[PBE0] SnHfSSe3 (P3m1, no. 156), +1% biaxial strain in the (0001) plane: calculated electronic band gap = 1.86 eV
[rVV10] ReTiMo2Te8 (Pmm2), +1.12% shear strain between [100] and [010]: calculated electronic band gap = 0.00 eV